{"compound": "NiCo intermetallic", "space_group": "P2/m", "method": "EAM (force field)", "volume [Å³ per atom]": 11.0}
{"compound": "VPtS4", "space_group": "C2/m", "system": "sheet, 2 layers", "method": "r²SCAN+D3(BJ)", "net spin moment [Bohr magnetons per atom]": 0.17}
{"compound": "tin platinum oxide (SnPtO4)", "system": "2D sheet", "method": "r2SCAN meta-GGA", "IP [eV]": 7.69}
{"compound": "Sn4Zn4Te5Se3", "space_group": "Cmm2", "method": "rev-vdW-DF2", "average distance between Te and its 4 nearest neighbours [Å]": 2.863}
{"compound": "Zn2Si2AsP3", "space_group": "C2", "method": "DFT (PBEsol)", "incompressibility [GPa]": 88}
{"compound": "HfTiSiGe", "space_group": "P21/m", "system": "(010) surface plane, 3.7-Å-thick slab", "method": "r2SCAN meta-GGA", "DOS near EF (about ±0.2 eV) [states/eV per atom]": 1.027}
{"compound": "niobium platinum boride (Nb6PtB7)", "space_group": "P1", "system": "two solute atoms near each other", "method": "DFT (PBEsol)", "DOS near EF (about ±0.4 eV) [states/eV per atom]": 0.335, "energy change ΔE on forming the pair from isolated defects [eV]": -0.308}
{"compound": "cadmium gallium bismuth sulfide (CdGa4Bi4S)", "space_group": "Cm", "system": "neutral vacant Bi site (site 3 of 4), 30-atom simulation cell", "method": "r2SCAN meta-GGA", "remark": "doubtful", "net μ_spin per cell [μ_B]": 0.333, "largest local spin magnetic moment μ_spin [μ_B]": 0.029}
{"compound": "In5AlN4As2", "space_group": "P3m1", "system": "Sn dopant on an In site (site 1 of 5), substitution level 1/15", "method": "r2SCAN meta-GGA", "lattice parameter a [Å]": 3.686, "c-axis length [Å]": 18.77, "average nearest-neighbor distance at the doped site [Å]": 2.124, "volume change per atom [%]": 0.524}
{"compound": "cesium magnesium thallium chloride (CsMgTlCl6)", "space_group": "P312", "system": "(11-20) surface plane, 13.3-Å-thick slab", "method": "HISS+SOC", "IP [eV]": 8.57}
{"compound": "Hf5ZrN4O6", "space_group": "Cm", "system": "neutral N vacancy (site 1 of 4), 32-atom cell, from the pure elements", "method": "vdW-DF3-opt2", "remark": "doubtful: it includes the strain energy of another functional's geometry", "formation enthalpy [eV]": 4.85}
{"compound": "barium germanide (BaGe2)", "space_group": "Pnma", "system": "Sr dopant on a Ba site (9-fold site), substitution level 1/16", "method": "DFT-LDA", "remark": "doubtful: it includes the strain energy of another functional's geometry", "ΔE_sub [eV]": 0.08}
{"compound": "Co9B2Si4", "space_group": "I-42m", "system": "neutral vacant Si site, 30-site supercell, all Δμ = 0 relative to the elemental phases", "method": "r2SCAN meta-GGA", "formation enthalpy [eV]": 2.99}
{"compound": "HfPd4Al3 intermetallic", "space_group": "R-3m", "method": "r2SCAN meta-GGA", "volume [Å³ per atom]": 15.3}
{"compound": "tantalum vanadium nitride (TaV5N10)", "space_group": "Cm", "method": "rMS-RPBEl", "remark": "doubtful", "electron effective mass [m_0]": 0.51}
{"compound": "In3Ga3P2Sb2As2", "space_group": "C2", "method": "HSE06 hybrid DFT", "remark": "doubtful: it includes the strain energy of another functional's geometry", "In3Ga3P2Sb4–In3Ga3P2As4 mixing energy (C222 endmembers as reference) [meV/atom]": 7.691}